First-principles data

Compound & Symmetry & System & Functional & Remark & Result \\
\hline
β-gallium sesquioxide & - & Mg atom occupying a Ga lattice site paired with a F atom occupying an O lattice site (Mg_Ga–F_O) & PBE0 & - & association energy (positive means attraction) for F_O[+] + Mg_Ga[0] ⇌ (F_O-Mg_Ga)[+] 0.44 eV; association energy (positive means attraction) for F_O[+] + Mg_Ga[−] ⇌ (F_O-Mg_Ga)[0] 0.75 eV \\
HfO2 & Pca21 & La on Hf's site next to Mg on Hf's site & DFT (r2SCAN) & the host may rearrange around Mg_Hf(0) & association energy (positive means attraction) for La_Hf[−] + Mg_Hf[0] ⇌ (La_Hf-Mg_Hf)[−] 1.09 eV \\
alpha-quartz silicon(IV) oxide & P3221, No. 154 & vacancy on the O sublattice paired with an Al atom occupying a Si lattice site (V_O–Al_Si) & PBE0 & - & association energy (positive means attraction) for Al_Si[−] + V_O[2+] ⇌ (Al_Si-V_O)[+] 2.96 eV; association energy (positive means attraction) for Al_Si[−] + V_O[0] ⇌ (Al_Si-V_O)[−] 0.09 eV \\
elemental silicon (Si) & - & F interstitial defect paired with a C substitutional (F_i–C_Si) & hybrid DFT (HSE06) & - & association energy (positive means attraction) for C_Si[0] + F_i[+] ⇌ (C_Si-F_i)[+] 0.42 eV; association energy (positive means attraction) for C_Si[0] + F_i[−] ⇌ (C_Si-F_i)[−] 0.31 eV \\